LDA+SOC run on MnNi (space group P4/mmm), on the lattice of MnCu finished: net magnetic moment = 0.0 μB/atom
r²SCAN run on FeTl3 (space group P42/mnm) finished: net magnetic moment = 0.7 μB/atom
PBEsol run on ZnNi2Au (space group I-4m2, #119), lattice parameters set to AuCu2Zn values finished: net magnetic moment = 0.0 μB/atom
PBEsol run on Mn3Fe2NiAl6 (space group Cmmm) finished: net magnetic moment = 0.5 μB/atom
PBEsol run on FeSc3O (space group Pm-3m, #221) finished: net magnetic moment = 0.2 μB/atom
r²SCAN run on MoSbF6 (space group R-3) finished: net magnetic moment = 0.4 μB/atom
r²SCAN run on RhAu (space group P-6m2, #187), lattice parameters set to IrRh values finished: net magnetic moment = 0.4 μB/atom
PBEsol+SOC run on MnBaP (space group P4/nmm, #129) finished: net magnetic moment = 0.5 μB/atom